DFT results

- (10-1) triclinic C18H12F4MnN2O6 surface (#2), H termination above CN (out of CNF), CH (out of CH2O2F), CH, C, C (out of CH) and 2 H, from the bulk band edges: r²SCAN+rVV10 E_vac − E_VBM 4.8 eV
- (0001) trigonal Ru2BaO6 surface (#162), a half layer of Ba termination above 3 O, from the bulk band edges: HSE06 hybrid DFT E_vac − E_VBM 4.0 eV
- (010) orthorhombic VAgCaO4 surface (#62), O termination above CaAgVO2, from the bulk band edges: r2SCAN meta-GGA E_vac − E_VBM 6.3 eV
- Zr2Pd2GaBi (I-42d), (110) surface, ending in Zr2Pd2GaBi over Zr2Pd2GaBi, from the bulk band edges: HSE06 hybrid DFT E_vac − E_VBM 4.2 eV
- CrVO4-type VPO4 (Cmcm), (001) surface, ending in half a plane of V over O, from the bulk band edges: r²SCAN+U E_vac − E_VBM 5.2 eV
- YTaO4 (P21/c), (010) surface, ending in O over O and YTa, from the bulk band edges: HSE06 hybrid DFT E_vac − E_VBM 8.3 eV
- (011) monoclinic CsCN5 surface (#14), N termination above CsN, from the bulk band edges: HSE06 hybrid DFT E_vac − E_VBM 6.7 eV
- orthorhombic cesium tetrabromomanganate(II) (#62), (001)-oriented surface, Cs termination above 2 Br, from the bulk band edges: r²SCAN+U+rVV10 E_vac − E_VBM 5.8 eV
- (010) orthorhombic ZnNa2S2 surface (#72), Na termination above S, from the bulk band edges: HSE06 hybrid DFT E_vac − E_VBM 5.4 eV
- (001) monoclinic dithallium tritelluride surface (#15), a half layer of Te termination above Te and Tl, from the bulk band edges: r²SCAN+rVV10 E_vac − E_VBM 4.8 eV
- (110) monoclinic Al2Ag2Te3Se surface (#5), Se termination above Al, from the bulk band edges: r²SCAN+rVV10 E_vac − E_VBM 5.5 eV
- ZnNiP4O12 (C2/c), (100) surface, ending in O over PO, from the bulk band edges: HSE06 hybrid DFT E_vac − E_VBM 9.8 eV
- (110) cubic ordered InAs0.75P0.25 surface (#215), In2AsP termination above In2As2, from the bulk band edges: r²SCAN+rVV10 E_vac − E_VBM 5.2 eV
- (10-17) BiI3-type ferric chloride surface, Cl termination above Fe, from the bulk band edges: r²SCAN+U+rVV10 E_vac − E_VBM 8.2 eV
- (01-1) triclinic CuSb6O16S2 surface (#2), O termination above OS, from the bulk band edges: r²SCAN+rVV10 E_vac − E_VBM 7.2 eV
- (10-2) monoclinic BaMo2O16P4 surface (#14), O (out of 3 O) termination above 2 O (out of 3 O) and P, from the bulk band edges: r²SCAN+U E_vac − E_VBM 8.8 eV
- (010) triclinic magnesium pyrosulfate surface (#2), a half layer of Mg termination above O, from the bulk band edges: HSE06 hybrid DFT E_vac − E_VBM 10.0 eV
- (001) monoclinic Cu2PO4F surface (#15), a half layer of Cu termination above OF, 2 O, Cu, O, P, P, O, Cu, 2 O, OF, 2 Cu and OF, from the bulk band edges: r2SCAN meta-GGA E_vac − E_VBM 7.0 eV
- Cu2CdGeTeSe3 (Cm), (001) surface, ending in half a plane of Cu over TeSe, from the bulk band edges: r²SCAN+rVV10 E_vac − E_VBM 4.6 eV
- Cu2CdSnSe2S2 (Fmm2), (100) surface, ending in Cu2Se2 over CdSnS2, from the bulk band edges: HSE06 hybrid DFT E_vac − E_VBM 6.2 eV
- (110) orthorhombic Ca2SrBaS4 surface (#74), Ca2SrBaS4 termination above Ca2SrBaS4, from the bulk band edges: HSE06 hybrid DFT E_vac − E_VBM 5.1 eV
- (011) monoclinic CuLaS2 surface (#14), Cu termination above S, from the bulk band edges: HSE06 hybrid DFT E_vac − E_VBM 5.3 eV
- (110) tetragonal VPtO4 surface (#109), 2 O termination above PtV, from the bulk band edges: HSE06 hybrid DFT E_vac − E_VBM 7.2 eV
- (21-34) rhombohedral ordered Sr0.5Ca0.5O surface (#166), SrCaO2 termination above SrCaO2, from the bulk band edges: HSE06 hybrid DFT E_vac − E_VBM 4.7 eV
- (10-14) rhombohedral ordered CaSe0.5S0.5 surface (#166), Ca2SeS termination above Ca2SeS, from the bulk band edges: r2SCAN meta-GGA E_vac − E_VBM 4.9 eV
- (110) orthorhombic ordered Ba1.5Ca0.5Sn surface (#72), Sn termination above Ba, from the bulk band edges: HSE06 hybrid DFT E_vac − E_VBM 2.9 eV
- SeO2 (P42/mbc), (100) surface, ending in O over SeO2, from the bulk band edges: r²SCAN+rVV10 E_vac − E_VBM 8.5 eV
- (10-11) hexagonal NiCsI3 surface (#194), a half layer of I termination above Ni, from the bulk band edges: HSE06 hybrid DFT E_vac − E_VBM 6.9 eV
- (010) orthorhombic InMg2PN4 surface (#31), Mg2N2 termination above PN, from the bulk band edges: r2SCAN meta-GGA E_vac − E_VBM 4.7 eV
- Ba3Al3P5 (R-3c), (0001) surface, ending in 3 Ba over 3 P, from the bulk band edges: r²SCAN+rVV10 E_vac − E_VBM 3.1 eV
- (111) cubic MnCaF6 surface (#225), a half layer of Ca termination above 3 F, from the bulk band edges: r²SCAN+U E_vac − E_VBM 9.3 eV
- (01-12) rhombohedral boron carbide surface (#166), B termination above 2 B, from the bulk band edges: HSE06 hybrid DFT E_vac − E_VBM 5.9 eV